| Crystal | Space group | Functional | Volume [Å³/atom] |
|---|---|---|---|
| NaLiV4O8 | F-43m, no. 216 | DFT (PBE) | 10.7 |